Simulation summary

| crystal | space group | system | theory | remark | result | measured |
|---|---|---|---|---|---|---|
| Na4Au2O | I4/mmm | (103) surface | r2SCAN | - | surface energy 0.4 J/m2 | - |
| Rb2PdP2 | Cmcm | - | TASK | - | calculated excess of the least direct gap over the band gap in TASK 0.11 eV | - |
| RbSnBi | P63mc | - | r2SCAN | - | lattice thermal conductivity along a at 300 K by the Boltzmann equation in r2SCAN 1.61 W/(m K); lattice thermal conductivity along b at 300 K by the Boltzmann equation in r2SCAN 1.61 W/(m K); lattice thermal conductivity along c at 300 K by the Boltzmann equation in r2SCAN 1.13 W/(m K); free path beyond which half of the heat is carried at 300 K by the Boltzmann equation in r2SCAN 19.2 nm; mean lattice thermal conductivity with one isotope of each element at 300 K by the Boltzmann equation in r2SCAN 1.46 W/(m K); share of the heat-carrying phonons' scattering that is by four-phonon collisions at 300 K by the Boltzmann equation in r2SCAN 14.8 % | - |
| T′-lanthanum cuprate | - | - | r²SCAN+U | - | shear modulus 65 GPa; Young's modulus 169 GPa | La2CuO4 (Cmce): shear modulus = 63 GPa (ceramic, corrected to zero porosity), Young's modulus = 152 GPa (ceramic, corrected to zero porosity) |
| LiPt2Be2 | I4/mmm | (001) surface | r2SCAN | - | surface energy 0.6 J/m2 | - |
| Ti6O | P-31c | - | r2SCAN | - | shear modulus 30 GPa; Young's modulus 84 GPa | - |
| Ag3TaTe4 | P-43m | temperature: 900, bands: hse06, carriers: electrons, doping: 19 | r²SCAN's bands fitted to HSE06's (with spin-orbit coupling) | - | band gap of the bands used, in HSE06 with spin-orbit coupling 1.76 eV | - |
| delafossite CuCoO2 | R-3m | temperature: 300 | r2SCAN | - | lattice thermal conductivity in its best direction at 300 K by the Boltzmann equation in r2SCAN 111.13 W/(m K); mean lattice thermal conductivity with one isotope of each element at 300 K by the Boltzmann equation in r2SCAN 111.13 W/(m K); share of the heat-carrying phonons' scattering that is by four-phonon collisions at 300 K by the Boltzmann equation in r2SCAN 11.9 %; free path beyond which half of the heat is carried at 300 K by the Boltzmann equation in r2SCAN 128.4 nm; lattice thermal conductivity along a at 300 K by the Boltzmann equation in r2SCAN 107.31 W/(m K); lattice thermal conductivity along b at 300 K by the Boltzmann equation in r2SCAN 107.31 W/(m K) | - |
| Ir3Ga2S2 | R-3m | - | r²SCAN+rVV10 | - | net moment 0.0 μB/atom | - |
| SrLa3LuSi3O13 | P21 | (010) surface | r2SCAN | may be polar | surface energy 1.7 J/m2 | - |
| Sb4SeS6 | P2 | - | r²SCAN+rVV10 | - | density 4.26 g/cm³; energy above competing phases 66 meV/atom; cohesive energy 3.16 eV/atom | - |
| Cu3SeS2 | I-4m2 | - | r2SCAN | - | net moment 0.0 μB/atom | - |
| Te4S | P3221 | temperature: 300 | derived from AMSET without the carriers' screening of phonons (r²SCAN's bands fitted to HSE06's, with spin-orbit coupling), and from the phonons' Boltzmann equation (r²SCAN+rVV10) | - | peak figure of merit with electrons at 300 K for the calculated lattice 0.38 | - |
| Fe7O12 | Im-3 | - | r2SCAN | - | calculated least direct gap 0.58 eV | - |
| Al2(CN2)3 | R-3c | - | r2SCAN | - | lattice thermal conductivity along a at 300 K by the Boltzmann equation in r2SCAN 12.83 W/(m K); lattice thermal conductivity along b at 300 K by the Boltzmann equation in r2SCAN 12.83 W/(m K); lattice thermal conductivity along c at 300 K by the Boltzmann equation in r2SCAN 19.02 W/(m K); free path beyond which half of the heat is carried at 300 K by the Boltzmann equation in r2SCAN 30.7 nm; mean lattice thermal conductivity with one isotope of each element at 300 K by the Boltzmann equation in r2SCAN 14.90 W/(m K); share of the heat-carrying phonons' scattering that is by four-phonon collisions at 300 K by the Boltzmann equation in r2SCAN 14.2 % | - |
| CsZn2SnP3 | Ama2 | - | r2SCAN | - | energy of formation -0.4 eV/atom | - |